According to PBEsol, the (11-20) surface of In5P3As2 in R-3m (7.8 Å film) has an electron work function of 4.77 eV.
According to r2SCAN+D3(BJ)-ATM, the Ag₂Cu₄Al (112̄0) surface in R3m (5.5 Å slab) (remark: doubtful) has a DOS near EF (about ±0.2 eV) of 0.367 states/eV per atom.
According to r2SCAN, an As dopant on an O site in delafossite ScCuO₂ in R3̄m (doped with 12.5% arsenic) has a total spin magnetic moment of the cell of 1 μB and a largest local magnetic moment (spin contribution) of 0.211 μB.
At the PBEsol level, Ti₄NiCo in P4/mmm shows a magnetic moment per atom of 0.06 μB/atom.
According to r2SCAN, a Mn dopant on a Cu site (site 2 of 2) in Y₂Cu₂Te in P6̄m2 (doped with 5.56% manganese) (remark: doubtful) has a total spin magnetic moment of the cell of 4.219 μB.
At the PBEsol+D3(BJ) level, a Pb dopant on a Sb site in BaAgSbSe₃ in P2₁/m (site fraction 1/4) (remark: doubtful: it includes the strain energy of another functional's geometry) shows a ΔE_sub of 0.40 eV.
At the r2SCAN level, CdAl4SbAs3Se in Pm shows a hole effective mass (harmonic mean over directions) of 0.308 m₀.
According to SCAN, a neutral Rh antisite on the Al site (site 8 of 8) in IrRh₂Al₈ in P1 (simulation box of 33 atoms) has a DOS near EF (about ±0.4 eV) of 0.344 states/eV per atom.